Computed values

GaAs (F-43m) with Si on 6.25% of the Ga sites (1.4×10²¹ cm⁻³), periodic array of neutral dopants, at the undoped r2SCAN lattice, no spin-orbit coupling
functional: r2SCAN meta-GGA
remark: the same calculation in HSE06 missed its lab check
Burstein–Moss shift of the undoped host at the same electron concentration in the rigid-band approximation: 0.962 eV
electron effective mass from the plasma frequency (undoped host, rigid bands, same n): 0.234 m₀
bare plasma energy for the same number of electrons in the rigid bands of the undoped host: 2.84 eV

the aqueous cleavage of the Ge-O bond of Ge(GeH3)3-OH (a cluster model of germanium) by HF with H3O⁺, 3 further explicit waters, etchant at 1 mol/L, its parts already together, associative path
functional: PBE0-D3(BJ)/SMD//B3LYP-D4
remark: this method missed its lab check
overall free-energy barrier ΔG‡ (25 °C, largest climb from the reactants or any earlier minimum): 20.3 kJ/mol
log10 of the reaction rate per bond in 1/s from the Eyring equation at 25 °C with the preassociated etchant complex at 1 M: 9.2